Simulation summary

[LDA+U] Ca2TiSnO6 (calcium titanium tin oxide) (space group Pmm2, No. 25) (remark: doubtful): hole mass (harmonic mean over directions) = 1.528 m_e
[r2SCAN] Ga2AlP3 (gallium aluminum phosphide) (space group I-4m2, No. 119): hole mass (harmonic mean over directions) = 0.272 m_e, shear modulus (Hill average) = 55.52 GPa, Young's modulus (Hill average) = 137.8 GPa, elastic constant C11 = 172.8 GPa, elastic constant C12 = 30.65 GPa
[r2SCAN] HgZnS2 (space group P3m1) (remark: doubtful: the gap is so narrow that the bands may be inverted): hole mass (harmonic mean over directions) = 0.254 m_e
[vdW-DF-C09] InNbC2 (indium niobium carbide) (space group P63mc, No. 186): hole mass (harmonic mean over directions) = 0.680 m_e
[SCAN] Rb2TaNbO6 (rubidium tantalum niobium oxide) (space group Fm-3m, No. 225) (remark: doubtful): hole mass (harmonic mean over directions) = 1.444 m_e
[PBEsol] Ge3Si3N8 (space group Pm, No. 6), ε_biax = +2% in the (010) plane, all other strains zero (remark: doubtful): hole mass (harmonic mean over directions) = 6.668 m_e, energy relative to the unstrained cell = 13.74 meV/atom
[revTPSS] ScInAl2O6 (space group R3): hole mass (harmonic mean over directions) = 2.012 m_e
[LDA] LuScSi2O7 (space group C2/c, No. 15) (remark: doubtful): hole mass (harmonic mean over directions) = 2.742 m_e
[PBEsol] Bi2WO6 (bismuth tungsten oxide) (space group Aea2, No. 41), [001] axis strained uniaxially by +1.6%: hole mass (harmonic mean over directions) = 3.499 m_e, energy relative to the unstrained cell = 1.364 meV/atom, uniaxial stress, positive in tension = 2.166 GPa
[PBEsol] CaCO3 (space group Pnma, No. 62) (remark: doubtful): hole mass (harmonic mean over directions) = 2.596 m_e
[WC] cubic LaAlO3 (space group Pm-3m) (remark: doubtful): hole mass (harmonic mean over directions) = 0.889 m_e
[rev-vdW-DF2] Ba2BiTaO6 (barium bismuth tantalum oxide) (space group Pmm2, No. 25), lattice fixed to that of Pb2BiTaO6 (remark: doubtful): hole mass (harmonic mean over directions) = 1.164 m_e
[PBE] SrCaTiO4 (space group I4mm), -3% biaxial strain in the (001) plane, other dimensions held: hole mass (harmonic mean over directions) = 1.449 m_e, energy relative to the unstrained cell = 26.21 meV/atom, mean in-plane stress, positive in tension = -11.29 GPa
[GFN1-xTB (tight binding)] W3MoS8 (space group P-6m2) (remark: doubtful: it relaxed to a cell whose proportions differ from the given one's by over 8%): hole mass (harmonic mean over directions) = 0.703 m_e, shear modulus (Hill average) = 34.11 GPa, Young's modulus (Hill average) = 86.29 GPa, elastic constant C11 = 191.4 GPa, elastic constant C12 = 39.35 GPa
[PBE] BaPbSn2O6 (space group Amm2), +2% biaxial strain in the (001) plane (remark: doubtful): hole mass (harmonic mean over directions) = 1.500 m_e
[AM05] Y2Sc3AlN6 (yttrium scandium aluminum nitride) (space group Cm, No. 8) (remark: doubtful: the gap is so narrow that the bands may be inverted): hole mass (harmonic mean over directions) = 0.511 m_e
[PBEsol] Ga3AlN4 (gallium aluminum nitride) (space group P3m1, No. 156), ε_biax = +1% in the (0001) plane, all other strains zero: hole mass (harmonic mean over directions) = 0.482 m_e
[r²SCAN+D3(BJ)] CsGeIBr2 (space group P4/mmm): hole mass (harmonic mean over directions) = 0.059 m_e
[revTPSS] HfGeO4 (space group R-3m, No. 166): hole mass (harmonic mean over directions) = 0.952 m_e
[RPBE] K2TaNbO6 (potassium tantalum niobium oxide) (space group R3m, No. 160) (remark: doubtful): hole mass (harmonic mean over directions) = 1.683 m_e
[PBE] BaPbTi2O6 (barium lead titanium oxide) (space group Fm-3m, No. 225): hole mass (harmonic mean over directions) = 0.849 m_e
[PBEsol] corundum-type Mg4Ta2O9, -2.4% isotropic strain within the (11-20) plane (remark: doubtful): hole mass (harmonic mean over directions) = 1.214 m_e
[optB86b-vdW] Si9Ge3N16 (space group P1, No. 1): hole mass (harmonic mean over directions) = 1.501 m_e
[PBEsol] Y3GaO6 (yttrium gallium oxide) (space group Cmc21, No. 36) (remark: doubtful): hole mass (harmonic mean over directions) = 1.832 m_e
[optB86b-vdW] AlGaN2 (aluminum gallium nitride) (space group P3m1, No. 156): hole mass (harmonic mean over directions) = 0.658 m_e
[r2SCAN] Rb5NaSe3 (rubidium sodium selenide) (space group P-62m, No. 189): hole mass (harmonic mean over directions) = 0.871 m_e
[PBE+D3(BJ)] Ga5AlAs6 (gallium aluminum arsenide) (space group P3m1, No. 156), [1-100] axis strained uniaxially by -0.8% (remark: doubtful: the gap is so narrow that the bands may be inverted): hole mass (harmonic mean over directions) = 0.050 m_e
[rSCAN] ZrSSe, sheet, biaxial strain ε_∥ = +1%: hole mass (harmonic mean over directions) = 0.238 m_e, energy relative to the unstrained cell = 2.143 meV/atom, mean in-plane stress, positive in tension = 0.870 N/m
[PBE] LuTaO4 (lutetium tantalum oxide) (space group P2/c, No. 13) (remark: doubtful): hole mass (harmonic mean over directions) = 2.132 m_e
[PBE] Ca4ZnO5 (space group I4/mmm), +1.6% uniaxial strain along [001], other dimensions held (remark: doubtful): hole mass (harmonic mean over directions) = 1.107 m_e
[PBE+D3(BJ)] 2H-WSSe, -1% isotropic strain within the (0001) plane: hole mass (harmonic mean over directions) = 0.760 m_e, energy relative to the unstrained cell = 3.153 meV/atom, mean in-plane stress, positive in tension = -2.772 GPa
[PBEsol] LaYAl2O6 (lanthanum yttrium aluminum oxide) (space group Imm2, No. 44) (remark: doubtful): hole mass (harmonic mean over directions) = 0.996 m_e